KHClF (Ima2)
functional: r2SCAN
E_hull: 22 meV per atom
cohesive energy: 3.28 eV per atom
mass per unit volume: 2.02 g/cc